Computed values

ligand-exchange pathway from Ta(CH3)3Cl2 + SiCl(CH3)3 to Ta(CH3)2Cl3 + Si(CH3)4 in the gas phase | PBE0-D3(BJ)//ωB97X-D3(BJ) (remark: not checked against measurements) | 298 K reaction enthalpy: -42.0 kJ mol⁻¹
gaseous Hf(OMe)4(PMe3), name: tetramethoxo(trimethylphosphine)hafnium | ωB97X-D3(BJ) | max. bond angle O-Hf-P: 171 deg